Ca2MgS3 (space group Immm) by r²SCAN (remark: doubtful) -> mean electron mass 0.44 m_e
monoclinic Fr2Na3I3Cl2 (space group Cm) by GGA-PBEsol -> mean electron mass 0.31 m_e
tetragonal Al4Sn2TeS (space group I-4) by r²SCAN (remark: doubtful) -> mean electron mass 0.17 m_e
orthorhombic Ga2SSe2 (space group Imm2) by PBEsol+D3 -> mean electron mass 0.16 m_e
monoclinic Mg3Zn3HfO8 (space group C2/m) by r2SCAN+D3(BJ) -> mean electron mass 0.30 m_e
trigonal CsPbBiF6 (space group P312) by r²SCAN -> mean electron mass 0.80 m_e
orthorhombic Ga4AlAs2P3 (space group Imm2) by HISS -> mean electron mass 0.33 m_e
monoclinic Mg2BeTe3 (space group Cc) by PBEsol+D3(BJ) -> mean electron mass 0.37 m_e
tetragonal Al7P2As2Sb3 (space group I-4m2) by AM05 -> mean electron mass 0.19 m_e
BiIn2LaTe6 (space group Cm) by optB88-vdW -> mean electron mass 0.29 m_e
BeZnS2 (space group Pmc21) by vdW-DF3-opt1 (remark: doubtful) -> mean electron mass 0.40 m_e
Cs2SCl6 (space group Fm-3m) by WC -> mean electron mass 0.66 m_e
triclinic AgCuCdGeSe3S (space group P1) by r²SCAN (remark: doubtful: the gap is so narrow that the bands may be inverted) -> mean electron mass 0.06 m_e
cubic TlRbSe (space group F-43m) by GGA-PBEsol -> mean electron mass 0.53 m_e
tetragonal Cd4MgSeTe4 (space group I-4m2) by r²SCAN -> mean electron mass 0.12 m_e
monoclinic Ga2AlB2P5 (space group Cm) by HSE -> mean electron mass 0.34 m_e